DFT results

crystal, case, functional, remark, result
amorphous In-Zn oxide (In:Zn = 2:1), "In atom (with a share of the trapped electrons; neighbours O at 2.08, 2.10, 2.17 and 2.27 Å; nearest metal In at 2.77 Å; 3.09 Å from the defect) at interstitial H (charge -1; as a hydroxyl; nearest metals Zn at 2.4 Å, Zn at 2.5 Å, In at 2.7 Å, In at 2.8 Å and In at 3.0 Å)", LAK on r2SCAN geometries, "such values missed their lab check, which had only other elements; a learned potential made the glass; metals trap two of the electrons, and in HSE06 such forms are almost never as stable as charge +1; includes a lasting rearrangement of the glass", QCC C_Q for In-115 144 MHz; quadrupolar asymmetry 0.14
"amorphous multicomponent oxide with In, Ga and Zn cations in a mole ratio of 3:2:1", "In atom (bonded to 6 O; 3.69 Å from the defect) at an O vacancy holding one H (charge +1; as H on metal; the missing O was bonded to 1 In, 2 Ga and 1 Zn; nearest metals Ga at 1.9 Å, In at 2.4 Å, Zn at 2.5 Å, Ga at 2.6 Å and Ga at 3.5 Å)", HSE06 on r2SCAN geometries, "such values missed their lab check, which had only other elements; a learned potential made the glass", QCC C_Q for In-115 -107 MHz
amorphous In-Ga-O with In:Ga = 1:1, "In atom (neighbours O at 2.06, 2.09, 2.17, 2.17 and 2.23 Å; nearest metal In at 3.09 Å; 2.61 Å from the defect) at an O vacancy (charge +2; the missing O was bonded to 3 In and 1 Ga; nearest metals In at 2.4 Å, In at 2.4 Å, Ga at 2.5 Å, In at 2.6 Å and Ga at 3.1 Å)", LAK on r2SCAN geometries, "such values missed their lab check, which had only other elements; a learned potential made the glass; includes a lasting rearrangement of the glass", QCC C_Q for In-115 277 MHz; quadrupolar asymmetry 0.80
"amorphous multicomponent oxide with In, Ga and Zn cations in a mole ratio of 4:1:1", "In atom (bonded to 5 O; 3.60 Å from the defect) at interstitial H (charge +1; as a hydroxyl; nearest metals In at 2.5 Å, Zn at 2.5 Å, In at 2.6 Å, In at 2.8 Å and In at 3.0 Å)", LAK on r2SCAN geometries, "such values missed their lab check, which had only other elements; a learned potential made the glass; the sign means little, as η is near 1", QCC C_Q for In-115 190 MHz
amorphous In-Zn-O with In:Zn = 5:1, "In atom (bonded to 6 O; 2.88 Å from the defect) at interstitial H (charge +1; as a hydroxyl; nearest metals In at 2.6 Å, In at 2.8 Å, In at 2.9 Å, In at 2.9 Å and In at 3.1 Å)", r2SCAN meta-GGA, "such values missed their lab check, which had only other elements; a learned potential made the glass", QCC C_Q for In-115 136 MHz; quadrupolar asymmetry 0.80
amorphous In-Ga oxide (In:Ga = 2:1), "In atom (bonded to 5 O at 2.07 to 2.53 Å), defect-free, quenched sample 4", HSE06 on r2SCAN geometries, "such values missed their lab check, which had only other elements; a learned potential made the glass", QCC C_Q for In-115 148 MHz
"amorphous multicomponent oxide with In, Ga and Zn cations in a mole ratio of 2:1:3", "In atom (bonded to 6 O; to 5 O without the defect; 3.62 Å from the defect) at interstitial H (charge -1; as H on metal; nearest metals Zn at 1.7 Å, In at 1.9 Å, Zn at 2.9 Å, Zn at 3.4 Å and Ga at 3.5 Å)", LAK on r2SCAN geometries, "such values missed their lab check, which had only other elements; a learned potential made the glass; usually not the lowest form at this charge; includes a lasting rearrangement of the glass", QCC C_Q for In-115 -219 MHz
"amorphous multicomponent oxide with In, Ga and Zn cations in a mole ratio of 3:1:1", "In atom (bonded to 5 O; 3.90 Å from the defect) at an O vacancy holding two H (charge 0; as two H on metals; the missing O was bonded to 2 In and 1 Ga; nearest metals In at 1.8 Å, Ga at 2.0 Å, In at 2.9 Å, Zn at 3.1 Å and In at 3.3 Å)", r2SCAN meta-GGA, "such values missed their lab check, which had only other elements; a learned potential made the glass; includes a lasting rearrangement of the glass", QCC C_Q for In-115 -259 MHz; quadrupolar asymmetry 0.60
amorphous In-Zn-O with In:Zn = 1:3, "In atom (with a share of the trapped electrons; neighbours O at 2.12, 2.17, 2.19 and 2.29 Å; nearest metal In at 2.88 Å; 2.2 Å from the defect) at an O vacancy holding one H (charge -1; as H on metal; the missing O was bonded to 2 In and 1 Zn; nearest metals Zn at 1.9 Å, In at 2.1 Å, In at 2.2 Å, Zn at 2.6 Å and Zn at 2.9 Å)", r2SCAN meta-GGA, "such values missed their lab check, which had only other elements; a learned potential made the glass; it may ionize in a larger cell; metals trap two of the electrons, and in HSE06 such forms are almost never as stable as charge +1", QCC C_Q for In-115 166 MHz; quadrupolar asymmetry 0.61
amorphous In-Zn-O with In:Zn = 1:1, "In atom (bonded to 6 O; 3.61 Å from the defect) at interstitial H (charge -1; as H on metal; nearest metals Zn at 1.6 Å, Zn at 1.7 Å, In at 3.3 Å, Zn at 3.5 Å and In at 3.6 Å)", HSE06 on r2SCAN geometries, "such values missed their lab check, which had only other elements; a learned potential made the glass; usually not the lowest form at this charge", QCC C_Q for In-115 -189 MHz
amorphous In-Ga-O with In:Ga = 1:2, "In atom (bonded to 5 O; 3.96 Å from the defect) at interstitial H (charge -1; as a hydroxyl; nearest metals Ga at 2.5 Å, In at 2.7 Å, Ga at 3.1 Å, In at 3.2 Å and Ga at 3.2 Å)", HSE06 on r2SCAN geometries, "such values missed their lab check, which had only other elements; a learned potential made the glass; the structure isn't a minimum in HSE06; metals trap two of the electrons, and in HSE06 such forms are almost never as stable as charge +1; includes a lasting rearrangement of the glass", QCC C_Q for In-115 207 MHz
non-crystalline In2O3, "In atom (bonded to 5 O; 3.91 Å from the defect) at interstitial H (charge -1; as H on metal; nearest metals In at 1.9 Å, In at 2.7 Å, In at 2.9 Å, In at 3.1 Å and In at 3.2 Å)", HSE06 on r2SCAN geometries, "such values missed their lab check, which had only other elements; a learned potential made the glass; usually not the lowest form at this charge", QCC C_Q for In-115 279 MHz
amorphous In-Ga-O with In:Ga = 3:1, "In atom (bonded to 5 O at 2.05 to 2.21 Å), defect-free quenched configuration #6", HSE06 on r2SCAN geometries, "such values missed their lab check, which had only other elements; a learned potential made the glass", QCC C_Q for In-115 253 MHz
amorphous In-Ga-O with In:Ga = 1:5, "In atom (bonded to 6 O; 3.76 Å from the defect) at an O vacancy (charge +2; the missing O was bonded to 1 In and 2 Ga; nearest metals Ga at 2.1 Å, In at 2.3 Å, Ga at 3.1 Å, Ga at 3.5 Å and In at 3.6 Å)", LAK on r2SCAN geometries, "such values missed their lab check, which had only other elements; a learned potential made the glass", QCC C_Q for In-115 364 MHz
"amorphous multicomponent oxide with In, Ga and Zn cations in a mole ratio of 2:1:1", "In atom (bonded to 5 O; 3.48 Å from the defect) at an O vacancy (charge +2; the missing O was bonded to 2 In, 1 Ga and 1 Zn; nearest metals In at 2.1 Å, Ga at 2.4 Å, In at 2.7 Å, Zn at 2.7 Å and In at 3.5 Å)", r2SCAN meta-GGA, "such values missed their lab check, which had only other elements; a learned potential made the glass", QCC C_Q for In-115 -315 MHz; quadrupolar asymmetry 0.49
amorphous In-Zn-O with In:Zn = 1:2, "In atom (bonded to 5 O and 1 H; to 6 O without the defect; 2.06 Å from the defect) at an O vacancy holding one H (charge -1; as H on metal; the missing O was bonded to 2 In and 2 Zn; nearest metals Zn at 1.9 Å, In at 2.1 Å, Zn at 2.4 Å, In at 2.5 Å and Zn at 2.9 Å)", LAK on r2SCAN geometries, "such values missed their lab check, which had only other elements; a learned potential made the glass; it may ionize in a larger cell; metals trap two of the electrons, and in HSE06 such forms are almost never as stable as charge +1; includes a lasting rearrangement of the glass; the sign means little, as η is near 1", QCC C_Q for In-115 151 MHz
"amorphous multicomponent oxide with In, Ga and Zn cations in a mole ratio of 10:1:1", "In atom (bonded to 5 O; 3.66 Å from the defect) at an O vacancy (charge +2; the missing O was bonded to 3 In and 1 Ga; nearest metals Ga at 2.0 Å, In at 2.3 Å, In at 2.4 Å, In at 2.9 Å and In at 3.5 Å)", HSE06 on r2SCAN geometries, "such values missed their lab check, which had only other elements; a learned potential made the glass; includes a lasting rearrangement of the glass", QCC C_Q for In-115 234 MHz
amorphous In-Zn-O with In:Zn = 1:5, "In atom (bonded to 5 O; 3.65 Å from the defect) at an O vacancy holding one H (charge +1; as H on metal; the missing O was bonded to 2 In and 2 Zn; nearest metals Zn at 1.9 Å, In at 2.2 Å, In at 2.4 Å, Zn at 2.7 Å and Zn at 3.6 Å)", r2SCAN meta-GGA, "such values missed their lab check, which had only other elements; a learned potential made the glass", QCC C_Q for In-115 324 MHz; quadrupolar asymmetry 0.65
"amorphous multicomponent oxide with In, Ga and Zn cations in a mole ratio of 1:2:1", "In atom (bonded to 5 O; 3.80 Å from the defect) at an O vacancy (charge +2; the missing O was bonded to 1 In, 2 Ga and 1 Zn; nearest metals In at 2.2 Å, Ga at 2.3 Å, Ga at 2.3 Å, Zn at 2.4 Å and Ga at 3.2 Å)", LAK on r2SCAN geometries, "such values missed their lab check, which had only other elements; a learned potential made the glass; includes a lasting rearrangement of the glass", QCC C_Q for In-115 -95 MHz
amorphous InGaZnO4 quenched at 3 K/ps, "In atom (bonded to 6 O at 2.12 to 2.24 Å), defect-free quenched configuration #6", HSE06 on r2SCAN geometries, "such values missed their lab check, which had only other elements; a learned potential made the glass; the sign means little, as η is near 1", QCC C_Q for In-115 92 MHz
"amorphous multicomponent oxide with In, Ga and Zn cations in a mole ratio of 3:1:2", "In atom (bonded to 5 O; 3.86 Å from the defect) at an O vacancy with one H 2.0 Å away (charge -1; as H on metal; the missing O was bonded to 3 In; the metals nearest to the vacant site are In at 1.7 Å, In at 1.7 Å, In at 2.2 Å, Ga at 3.6 Å and Ga at 3.6 Å)", HSE06 on r2SCAN geometries, "such values missed their lab check, which had only other elements; a learned potential made the glass; metals trap two of the electrons, and in HSE06 such forms are almost never as stable as charge +1", QCC C_Q for In-115 251 MHz